r²SCAN run on Ni₂RhSc₄Zn (space group R3̄m) finished: colour CIELAB (L*) = 68, colour CIELAB (a*) = 2, colour CIELAB (b*) = 2, colour CIELAB (C*) = 3
r²SCAN run on AlAu₃Sc (space group C2/m) finished: colour CIELAB (L*) = 80, colour CIELAB (a*) = 0.00, colour CIELAB (b*) = 3, colour CIELAB (C*) = 3
r²SCAN run on BaGaIn₄Mg₂ (space group R3̄m) finished: colour CIELAB (L*) = 90, colour CIELAB (a*) = -1, colour CIELAB (b*) = 1, colour CIELAB (C*) = 2
r²SCAN run on DyCo4B (space group P6/mmm) finished: colour CIELAB (L*) = 81, colour CIELAB (a*) = 1, colour CIELAB (b*) = 4, colour CIELAB (C*) = 4
r²SCAN run on SrGaAl (space group P-6m2) finished: colour CIELAB (L*) = 66, colour CIELAB (a*) = 24, colour CIELAB (b*) = -2, colour CIELAB (C*) = 24
r²SCAN run on Hf4NbSn3 (space group I4/mcm) finished: colour CIELAB (L*) = 72, colour CIELAB (a*) = 1, colour CIELAB (b*) = -3, colour CIELAB (C*) = 3
r²SCAN run on LaSc₃ (space group P6̄m2) finished: colour CIELAB (L*) = 83, colour CIELAB (a*) = 1, colour CIELAB (b*) = 1, colour CIELAB (C*) = 1
r²SCAN run on L12 Ir₃Sc (space group Pm3̄m) finished: colour CIELAB (L*) = 86, colour CIELAB (a*) = -7, colour CIELAB (b*) = 12, colour CIELAB (C*) = 14
r²SCAN run on Ga₁₂Hf (space group Im3̄) finished: colour CIELAB (L*) = 92, colour CIELAB (a*) = 0.00, colour CIELAB (b*) = 0.00, colour CIELAB (C*) = 0.00
r²SCAN run on As₃Ca₂Rh₄Sc (space group P4̄m2) finished: colour CIELAB (L*) = 73, colour CIELAB (a*) = 4, colour CIELAB (b*) = 1, colour CIELAB (C*) = 4
r²SCAN run on La₂Pd (space group Pnma) finished: colour CIELAB (L*) = 81, colour CIELAB (a*) = 1, colour CIELAB (b*) = 8, colour CIELAB (C*) = 9
r²SCAN run on Ag₄In₂Mg₃ (space group P3̄m1) finished: colour CIELAB (L*) = 86, colour CIELAB (a*) = 0.00, colour CIELAB (b*) = -5, colour CIELAB (C*) = 5
r²SCAN run on Ba₃InRh (space group C2/m) finished: colour CIELAB (L*) = 74, colour CIELAB (a*) = -3, colour CIELAB (b*) = 0.00, colour CIELAB (C*) = 3
r²SCAN run on Pd₂Ti (space group Immm) finished: colour CIELAB (L*) = 76, colour CIELAB (a*) = -3, colour CIELAB (b*) = -3, colour CIELAB (C*) = 4
r²SCAN run on Ga₂Pt₄ScZn (space group P4/mmm) finished: colour CIELAB (L*) = 76, colour CIELAB (a*) = 0.00, colour CIELAB (b*) = 3, colour CIELAB (C*) = 3
r²SCAN run on Al₄Ga₂Sr (space group Cmmm) finished: colour CIELAB (L*) = 86, colour CIELAB (a*) = -1, colour CIELAB (b*) = -3, colour CIELAB (C*) = 3
r²SCAN run on Cu₄Ga₃InY₂ (space group P4̄m2) finished: colour CIELAB (L*) = 75, colour CIELAB (a*) = 10, colour CIELAB (b*) = 5, colour CIELAB (C*) = 12
r²SCAN run on Al₃Ca₂MgZn₄ (space group P4̄m2) finished: colour CIELAB (L*) = 80, colour CIELAB (a*) = -5, colour CIELAB (b*) = 2, colour CIELAB (C*) = 5
r²SCAN run on In₂Nb₅Ti₄ (space group C2/m) finished: colour CIELAB (L*) = 80, colour CIELAB (a*) = 1, colour CIELAB (b*) = 4, colour CIELAB (C*) = 4
r²SCAN run on C₂CrGa₂Mo₃ (space group P3m1) finished: colour CIELAB (L*) = 75, colour CIELAB (a*) = 1, colour CIELAB (b*) = 2, colour CIELAB (C*) = 2
r²SCAN+rVV10 run on gray As (space group R3̄m) finished: colour CIELAB (L*) = 77, colour CIELAB (a*) = -1, colour CIELAB (b*) = -1, colour CIELAB (C*) = 1
r²SCAN run on FeV₃ (space group Fm3̄m) finished: colour CIELAB (L*) = 84, colour CIELAB (a*) = -4, colour CIELAB (b*) = 4, colour CIELAB (C*) = 6
r²SCAN+rVV10 run on As₃Ca₇N₂ (space group Cmmm) finished: colour CIELAB (L*) = 54, colour CIELAB (a*) = -1, colour CIELAB (b*) = -11, colour CIELAB (C*) = 11
r²SCAN run on Nd3Tl5 (space group Cmcm) finished: colour CIELAB (L*) = 79, colour CIELAB (a*) = 1, colour CIELAB (b*) = 0.00, colour CIELAB (C*) = 1
r²SCAN run on AgPd₈Sr₃ (space group R3m) finished: colour CIELAB (L*) = 78, colour CIELAB (a*) = 0.00, colour CIELAB (b*) = 5, colour CIELAB (C*) = 5
r²SCAN run on AgLa₂NRu (space group P4/mmm) finished: colour CIELAB (L*) = 80, colour CIELAB (a*) = -1, colour CIELAB (b*) = 10, colour CIELAB (C*) = 10
r²SCAN run on Ga₂Nb₂Ti₃ (space group R3̄m) finished: colour CIELAB (L*) = 80, colour CIELAB (a*) = 0.00, colour CIELAB (b*) = 3, colour CIELAB (C*) = 3
r²SCAN+rVV10 run on K₄Sb₃ (space group Cmcm) finished: colour CIELAB (L*) = 60, colour CIELAB (a*) = -2, colour CIELAB (b*) = 10, colour CIELAB (C*) = 10
r²SCAN run on CaGa₂Si₂Sr (space group P6₃/mmc) finished: colour CIELAB (L*) = 72, colour CIELAB (a*) = -4, colour CIELAB (b*) = 1, colour CIELAB (C*) = 4
r²SCAN+rVV10 run on MnPdTe2 (space group R3m) finished: colour CIELAB (L*) = 65, colour CIELAB (a*) = 3, colour CIELAB (b*) = 14, colour CIELAB (C*) = 15
r²SCAN run on CeInRu (space group C2/m) finished: colour CIELAB (L*) = 75, colour CIELAB (a*) = 0.00, colour CIELAB (b*) = 3, colour CIELAB (C*) = 3
r²SCAN run on Mo₂Pt₃Rh₃ (space group P6̄m2) finished: colour CIELAB (L*) = 84, colour CIELAB (a*) = 1, colour CIELAB (b*) = -5, colour CIELAB (C*) = 5